DFT results

At the PBEsol at r2SCAN's lattice level, the C(Si)-F(i) associate in diamond cubic silicon (charge +1, C1 but nearly Cs symmetry, local vibrational mode: the 3rd highest of 4, mainly a stretch of Si-F) shows a harmonic wavenumber (64-site cell, one k-point) of 548 cm-1.
At the r2SCAN+rVV10 level, a 5-atom Ir nanocluster on a single-layer 1T-PtSe2 nanosheet (lowest heaped or upright form) (remark: the program warned about an electronic state) shows a shortest Ir-Ir distance within the cluster of 2.40 Å, a shortest distance to a surface Se atom of 2.39 Å, a net Bader charge on the cluster of 0.14 e, a net Hirshfeld spin moment on the cluster of 0.8 μB and an adhesion energy against the free cluster frozen in this shape (positive if bound) of 7.65 eV.
At the HSE06+D3(BJ)//r2SCAN+rVV10 level, a 4-atom Al cluster on 4H-SiC(0001), with one H on each top Si atom (unreacted with the surface) (remark: the same calculation in r2SCAN+rVV10 missed its lab check; a larger cell may hold a lower, longer shape; the program warned about an electronic state) shows an energy of the heaped or upright form less the flat-lying form of 0.64 eV.
At the DD-RSH-CAM level, the point defect Au(i) in molybdenite (molybdenum disulphide) (P63/mmc, No. 194) (remark: a lower state may be missing; spin-orbit coupling matters here, and is left out; less sure for a partly filled d or f shell; a charge may not be stable; this method missed its lab check) shows a transition level above valence band (+1/0) of 1.19 eV, a transition level below conduction band (+1/0) of 0.28 eV, a transition level above valence band (0/-1) of 1.24 eV and a transition level below conduction band (0/-1) of 0.23 eV.
At the r2SCAN+rVV10 level, an isolated Si adatom on NH-terminated TiN(111) (1 ML NH on the sites of the next N layer) (remark: this method missed its lab check on barriers; an idealized termination) shows a hopping diffusion barrier in the easiest direction of 0.837 eV.
According to PBE0-D3(BJ)//ωB97X-D3(BJ), gas-phase CH3CH2I oxidative addition at the iridium center of [Ir(acac)(CO)2] affording [Ir(C2H5)(acac)I(CO)2] (acac: acetylacetonate) (remark: the same calculation in ωB97M-V missed its lab check on transition metals' reaction enthalpies; the path may end in a higher isomer of the product) has a reaction enthalpy at 298 K of -70.8 kJ/mol.
According to a mean-field microkinetic model on r2SCAN+rVV10//rev-vdW-DF2 (worse than guessing on published processes), thermal Ir ALD on Ir(211) using CpIr(CO)2 followed by O3 (doses: 10 Pa for 2 s then 100 Pa for 10 s, with 5 s purges) (remark: this model missed its lab check; every site acts as a step edge in the model; the precursor already loosens a ligand as it lands; the model has no sink for the precursor's carbon, so any that stays limits growth; saturation is unsure, as dense layers rebuild the surface; self-limited growth) has a net Ir growth per cycle (400 °C) of 5.5 atoms/nm².
At the r2SCAN level, O-covered fcc Cu(110), 12.9 O atoms nm⁻², random deposition followed by annealing (mean of 2 samples, 108 Å² surface cell) (remark: not checked against measurements; some of the deposited atoms didn't stay; a lower electronic state was found but not used) shows a fraction of reflected electrons that keep their in-plane wavevector of 0.38 and a fraction of electrons reflected into another band of 0.00.
According to r2SCAN+rVV10 with PBEsol's Born charges and ε∞, rutile TiO2 codoped with 1 Al_Ti and 1 Ta_Ti per 16 f.u. (lowest arrangement found, stress-free, space group Fmmm, the ideal rutile cell's axes a ≤ b, single domain at 0 K and fixed strain) (remark: this method missed its lab check; functionals disagree over twofold along one direction; undoped rutile TiO2 comes out much too soft) has a mean static permittivity of 218, a static permittivity along a of 198, a static permittivity along b of 198 and a static permittivity along c of 259.
At the rev-vdW-DF2 level, SiCl2F2 adsorbed on Ni-terminated δ-Ni2Si(100) (axes b < a < c) (remark: this method missed its lab check on binding energies) shows a harmonic free energy of adsorption at 10 Pa (200 °C) of 0.52 eV, a harmonic free energy of adsorption at 10 Pa (300 °C) of 0.76 eV and a harmonic free energy of adsorption at 10 Pa (400 °C) of 1.01 eV.
At the r2SCAN-D4//ωB97X-D3(BJ) level, the gas-phase ion-pair formation e⁻ + Zn(OMe) → Zn⁺ + OCH3⁻ + e⁻ (remark: not checked against measurements) shows a thermochemical threshold energy at 0 K of 9.26 eV.
At the RPBE//rev-vdW-DF2 level, H2O(ad) + O(ad) → 2 OH(ad) on RuAl(100) (Al termination) (remark: no saddle, as the path falls straight to the products) shows an energy of the proposed path's top above the separately adsorbed reactants of 0.01 eV.
At the ωB97X-D3(BJ) level, gaseous FeF3 (name: iron trifluoride) shows a Hirshfeld charge on the Fe atom of 0.82 e, a Hirshfeld charge on each F atom of -0.27 e, a Hirshfeld spin population on the Fe atom of 4.23 and a Hirshfeld spin population on each F atom of 0.26.
According to PBEsol ΔSCF on r2SCAN+rVV10 geometries, a Pt atom (bonded to 6 C, and to Ru of the surface) of intact adsorbed Pt(MeCp)Me3 on uncovered (0001) face of ruthenium (coverage 0.99 per nm²) (remark: its lab check passed, but had no case like this; partly dissociated, with a bond stretched by over 18%; its calibration, in a metal, may not carry over; at best metastable, as a reacted form is lower; less sure for a transition metal in a compound) has a core-level Pt 4f7/2 binding energy (from the Fermi level, calibrated to one measured line) of 72.77 eV.
According to scalar-relativistic r2SCAN, an isolated Sc⁰–Te⁰ atom pair (lowest electronic state found) has a highest occupied orbital energy (0.25 Å apart) of -3.06 eV, a highest occupied orbital energy (0.3 Å apart) of -4.63 eV, a highest occupied orbital energy (0.35 Å apart) of -5.04 eV, a highest occupied orbital energy (0.4 Å apart) of -4.65 eV, a highest occupied orbital energy (0.45 Å apart) of -4.23 eV and a highest occupied orbital energy (0.5 Å apart) of -4.46 eV.
According to HSE06 on r2SCAN+rVV10 geometries, Pca2₁ ZrO2 with 3.12% Sr on cation sites, compensated by vacancies on 1.56% of O sites ((001) film at -3% biaxial strain, one quasi-random Zr31SrO63 cell, uniform polarization reversal through the tetragonal structure) (remark: not checked against measurements) has a switching barrier of 36.9 meV per formula unit.